Calculated properties

r²SCAN predicts that Ca2LaSi6 (P6/mmm) has a mean Bader charge (Ca) of 1.37 e, a mean Bader charge (La) of 1.37 e and a mean Bader charge (Si) of -0.68 e.
r²SCAN predicts that tetragonal Co2 In2 Ir2 Mn1 Ti1 (P$\bar{4}$m2) has a mean Bader charge (Ti) of 1.50 e, a mean Bader charge (Mn) of 0.76 e, a mean Bader charge (Co) of -0.13 e, a mean Bader charge (Ir) of -1.54 e and a mean Bader charge (In) of 0.54 e.
r2SCAN+rVV10 gives orthorhombic intermetallic In$_{3}$GaBi$_{2}$ (Pmc2$_{1}$) a mean Bader charge (In) of 0.19 e, a mean Bader charge (Ga) of 0.02 e and a mean Bader charge (Bi) of -0.29 e.
r²SCAN predicts that rhombohedral intermetallic La$_{12}$RuIr$_{6}$ (R$\bar{3}$) has a mean Bader charge (La) of 1.22 e, a mean Bader charge (Ru) of -1.81 e and a mean Bader charge (Ir) of -2.13 e.
r2SCAN+rVV10 gives SrCaPbBr6 (P42nm) a mean Bader charge (Sr) of 1.60 e, a mean Bader charge (Ca) of 1.58 e, a mean Bader charge (Pb) of 1.24 e and a mean Bader charge (Br) of -0.74 e.
r²SCAN predicts that orthorhombic magnesium gallium silicide MgGaSi (Pnma) has a mean Bader charge (Mg) of 1.58 e, a mean Bader charge (Ga) of -0.22 e and a mean Bader charge (Si) of -1.36 e.
r²SCAN predicts that tetragonal intermetallic CaMgAg$_{2}$ (P4/mmm) has a mean Bader charge (Ca) of 1.33 e, a mean Bader charge (Mg) of 1.51 e and a mean Bader charge (Ag) of -1.42 e.
r²SCAN gives monoclinic intermetallic SrAgGa (C2/m) a mean Bader charge (Sr) of 1.35 e, a mean Bader charge (Ag) of -0.76 e and a mean Bader charge (Ga) of -0.60 e.